First-principles data

According to optB88-vdW, Na2SeI4 [#139] has a theoretical smallest direct gap of 1.280 eV.